FeNi₄O₅ (I4/m) by UppASD on a fit to orders in HSE06 => AFM transition temperature T_N (as used in spin dynamics) 580 K, highest magnon frequency at 300 K 24.1 THz, linewidth of the highest spin-wave mode at T = 300 K 3.0 THz
AsLiMn (P4/nmm) by UppASD on a fit to orders in HSE06 => AFM transition temperature T_N (as used in spin dynamics) 448 K, highest magnon frequency at 300 K 25.1 THz, linewidth of the highest spin-wave mode at T = 300 K 2.8 THz
orthorhombic perovskite thulium orthoferrite by UppASD on a fit to orders in HSE06 => AFM transition temperature T_N (as used in spin dynamics) 673 K, highest magnon frequency at 300 K 15.1 THz, linewidth of the highest spin-wave mode at T = 300 K 1.3 THz
CoF3 (Cmmm) by UppASD on a fit to orders in HSE06 => AFM transition temperature T_N (as used in spin dynamics) 756 K, highest magnon frequency at 300 K 19.9 THz, linewidth of the highest spin-wave mode at T = 300 K 1.3 THz
FeO₄Os (I4₁md) by UppASD on a fit to orders in HSE06 => AFM transition temperature T_N (as used in spin dynamics) 1052 K, highest magnon frequency at 300 K 44.5 THz, linewidth of the highest spin-wave mode at T = 300 K 2.2 THz